crystal, case, theory, remark, result
"SiO2(101) (α-cristobalite, 4.9 single silanols/nm²)", "band of the O-H stretch of OH bonded to Ru and Si (one mode per cell) at the reacting site before the step O-Ru(C5H5)* + HCOOH → O-Ru(O2CH)* + CpH (earlier: RuCp2 binds at O-H and loses Cp as CpH), slab model with a cell area of 1.6 nm²", r²SCAN+rVV10, such values missed their lab check in r2SCAN+rVV10, band position (harmonic approximation) 3787 cm^-1; band position with Morse anharmonic correction 3602 cm^-1; harmonic wavenumber ν̃ of the deuterated analogue (D instead of H) 2756 cm^-1
pristine Mo(110), "band of the antisymmetric deformation of CH3 bonded to Al and Mo (the lower in wavenumber of 2 such; one mode per cell) at the reacting site after the step AlHMe2 → AlMe2* + H*, slab model with a cell area of 1.1 nm²", PBEsol, such values missed their lab check in r2SCAN+rVV10; the product may have lower forms, band position (harmonic approximation) 1228 cm^-1